Fe_Si in chalcopyrite ZnSiAs₂ (1 in 8) was studied in DFT-r2SCAN, where its net spin magnetization integrated over the cell equals 4 Bohr magnetons and its maximum atom-resolved spin moment equals 3.372 Bohr magnetons.